Simulation summary

formula & symmetry & method & remark & result \\
\hline
In0.0625Al0.9375As/In0.1875Al0.375Ga0.4375As0.8125Sb0.1875 on In0.75Al0.25P(001) & - & HSE06 + spin-orbit coupling & - & electron barrier from the first layer into the second -0.0399 eV; hole barrier from the first layer into the second -0.550 eV; calculated first layer's gap 1.84 eV; calculated second layer's gap 1.25 eV \\
film of CoAl (110) on corundum-structured Al$_2$O$_3$ (01$\bar{1}$2) & - & r2SCAN+rVV10 & this method failed a lab check: a work of adhesion's change between two substrates & work of separation 1.40 J/m²; work of adhesion (at most twice the metal's surface energy) 1.40 J/m²; contact angle 118 degrees \\
β-Lu$_2$Si$_2$O$_7$ (010) covered by cubic ZrN (100), fit 2 & - & r2SCAN+rVV10 with HSE06 band edges & this method failed a lab check: a barrier's change between two metals on one substrate & electron barrier 1.34 eV; hole barrier 5.39 eV \\
P-3m1 Ag2BaS2(0001) on P2/c YTaO4(001), fit 2 & - & r2SCAN+rVV10 with HSE06 band edges & - & valence offset (film less substrate) 3.28 eV; conduction offset (film less substrate) -0.369 eV \\
P-6m2 MoP(10-11) on F-43m LuNiSb(110) & - & r2SCAN+rVV10 with HSE06 band edges & this method failed a lab check: a barrier's change between two metals on one substrate & electron barrier 0.224 eV; hole barrier 0.120 eV \\
rhombohedral Ca$_2$PI (0001) covered by fcc Ag (111) & - & r2SCAN+rVV10 with HSE06 band edges & this method failed a lab check: a barrier's change between two metals on one substrate & electron barrier 0.705 eV; hole barrier 1.62 eV \\
cubic CsCl (100) on a cubic InP (100) substrate, fit 2 & - & r2SCAN+rVV10 with HSE06 band edges & - & valence offset (film less substrate) -2.49 eV; conduction offset (film less substrate) 2.72 eV \\
cubic NiAl (110)/cubic ZrN (100) interface & - & r2SCAN+rVV10 & - & work of separation 2.10 J/m²; shortest distance across 1.97 Å; contact potential 2.77 eV \\
Co (0001)/single-layer WS$_2$ contact & - & r2SCAN+rVV10 & - & unrelaxed work of separation 1.10 J/m²; spacing 2.26 Å; work function of the contact 5.19 eV; change of vacuum level on adding the sheet -0.635 eV \\
GaYO$_3$/4H-SiC interface & - & r2SCAN with hybrid band edges & a learned potential made the glass; this method failed a lab check: barrier for electrons & electron barrier -0.238 eV \\
cubic TaIr$_3$ (111)/trigonal TiTe$_2$ (0001) interface, fit 2 & - & r2SCAN+rVV10 & - & work of separation 1.75 J/m²; shortest distance across 2.61 Å; contact potential 0.285 eV \\
P4/nmm LaSF(001) on P63/mmc MoSe2(0001) & - & r2SCAN+rVV10 with HSE06 band edges & - & valence offset (film less substrate) -1.59 eV; conduction offset (film less substrate) -0.639 eV \\
P21/c As2Se3(010) on C2/c Li3TaO4(001) & - & r2SCAN+rVV10 with HSE06 band edges & - & valence offset (film less substrate) 1.91 eV; conduction offset (film less substrate) -2.28 eV \\
interface between NbSi$_2$ and AlAs (001) & - & r2SCAN with HSE06 band edges & this method failed a lab check: a barrier's change between two contacts on one III–V crystal; this method failed a lab check: a barrier's change between two nitrides or other such compounds on Si or Ge & electron barrier 0.869 eV; hole barrier 1.12 eV \\
cubic CoSi$_2$ (110)/perovskite GdGaO$_3$ (100) interface & - & r2SCAN+rVV10 & - & shortest distance across 1.74 Å; interface dipole 1.58 eV \\
InIr/HfO$_2$ & - & r²SCAN & a learned potential made the glass; this method failed a lab check: effective work function on HfO₂ & effective work function 4.00 eV \\
Sc$_6$SiSe$_5$ & #12 & r²SCAN & - & formation energy -1.70 eV/atom \\
hexagonal Re (0001)/trigonal Nd$_2$O$_2$Se (0001) interface & - & r2SCAN+rVV10 & this method failed a lab check: work of separation & work of separation 1.48 J/m² \\
tetragonal FePt (001)/cubic BaSnO$_3$ (100) interface & - & r2SCAN+rVV10 & - & shortest distance across 1.94 Å; interface dipole 0.959 eV \\
film of In (101) on Sc$_2$Si$_2$O$_7$ (110) & - & r2SCAN+rVV10 with HSE06 band edges & - & electron barrier 1.58 eV \\
Fm-3m Al(110) on Pbcn Mo2C(101) & - & r2SCAN+rVV10 & - & work of separation 4.01 J/m²; shortest distance across 2.05 Å; contact potential -0.0676 eV \\
orthorhombic Sb$_2$S$_3$ (100) on a monoclinic Cu$_2$SiSe$_3$ (010) substrate & - & r2SCAN+rVV10 with HSE06 band edges & - & valence offset (film less substrate) -1.04 eV; conduction offset (film less substrate) -0.668 eV \\
Sb (01$\bar{1}$2)/single-layer GeS contact & - & r2SCAN+rVV10 & - & unrelaxed work of separation 0.417 J/m²; spacing 3.15 Å; work function of the contact 4.17 eV; change of vacuum level on adding the sheet 0.0800 eV \\
cubic AlAs (110) covered by bcc V (110) & - & r2SCAN+rVV10 with HSE06 band edges & this method failed a lab check: a barrier's change between two metals on one substrate & electron barrier 0.563 eV; hole barrier 1.42 eV \\
trigonal Ag$_2$BaS$_2$ (0001) on a cubic C (111) substrate & - & r2SCAN+rVV10 with HSE06 band edges & - & valence offset (film less substrate) -0.459 eV; conduction offset (film less substrate) -3.78 eV \\
Im-3m Nb(110) on F-43m NbFeSb(110) & - & r2SCAN+rVV10 & this method failed a lab check: work of separation & work of separation 3.90 J/m² \\
α-SrUO$_4$ (11$\bar{2}$0) covered by B2 PrMg (110) & - & r2SCAN+rVV10 with HSE06 band edges & this method failed a lab check: a barrier's change between two metals on one substrate; 4f levels left out & electron barrier 0.453 eV; hole barrier 2.91 eV \\
PbFCl-type LaSF (101) on a trigonal La$_2$O$_2$S (01$\bar{1}$1) substrate, fit 2 & - & r2SCAN+rVV10 with HSE06 band edges & - & valence offset (film less substrate) 0.0295 eV; conduction offset (film less substrate) -1.70 eV \\
orthorhombic SrN$_6$ (011) on a cuprite Cu$_2$O (110) substrate & - & r2SCAN+rVV10 with HSE06 band edges & - & valence offset (film less substrate) -1.86 eV; conduction offset (film less substrate) 1.10 eV \\
junction between AlAs and In$_{0.3125}$Al$_{0.6875}$As on In$_{0.125}$Ga$_{0.875}$As(001) & - & HSE06 + spin-orbit coupling & - & electron barrier from the first layer into the second 0.157 eV; hole barrier from the first layer into the second -0.254 eV; calculated first layer's gap 1.93 eV; calculated second layer's gap 1.84 eV \\
Ni$_3$Ir/HfO$_2$ & - & r²SCAN & a learned potential made the glass; this method failed a lab check: effective work function on HfO₂ & effective work function 4.41 eV \\
SrFI/WS$_2$ van der Waals heterostructure & - & r2SCAN+rVV10 with HSE06 band edges & this method failed a lab check: barrier for holes & hole barrier from the lower sheet into the upper 1.36 eV \\